DFT results

Within PBEsol+SOC, L12 MnPt3 in Pm-3m (+1% biaxial strain in the (111) plane) is found to have a N(E) within ~0.2 eV of E_F of 0.868 states/eV per atom, a highest spin magnetic moment among all atomic sites of 3.726 μB and a maximum absolute site-resolved orbital moment m_orb of 0.014 μB. In experiments on unstrained MnPt3 (Cu3Au type, Pm-3m), the ordered moment is 3.6 μB (for Mn, 77 K, atomically ordered).